[DFT (PBE)] Si2GeO6 in C222, #21, (001) in-plane biaxial strain of -2.4%, no out-of-plane cell relaxation (remark: doubtful): orientationally averaged effective hole mass (harmonic average) = 2.529 m₀, E_strained − E_unstrained = 13.96 meV per atom
[r2SCAN meta-GGA] Pb2BiNbO6 in Amm2, -3% biaxial strain in the (010) plane: orientationally averaged effective hole mass (harmonic average) = 0.702 m₀, E_strained − E_unstrained = 9.180 meV per atom, average in-plane normal stress (+ tensile, − compressive) = -3.011 GPa
[revTPSS] Hf2SnGeO8 in P2, #3 (remark: doubtful): orientationally averaged effective hole mass (harmonic average) = 3.345 m₀
[DFT (PBE)] Hf3ZrO8 in P-4m2, -1% biaxial strain in the (001) plane (remark: doubtful): orientationally averaged effective hole mass (harmonic average) = 1.212 m₀
[optB88-vdW] MgSnO2 in Pm, #6, at p = 7.5 GPa: orientationally averaged effective hole mass (harmonic average) = 2.710 m₀
[r²SCAN+rVV10] GaBNP in P-6m2, -0.5% biaxial strain in the (0001) plane: orientationally averaged effective hole mass (harmonic average) = 0.254 m₀
[DFT-LDA] CuAlCl4 in P2/m, #10 (remark: doubtful): orientationally averaged effective hole mass (harmonic average) = 4.341 m₀
[r2SCAN meta-GGA] GeSi5N8 in R-3m, #166, at p = 12 GPa (remark: doubtful): orientationally averaged effective hole mass (harmonic average) = 1.056 m₀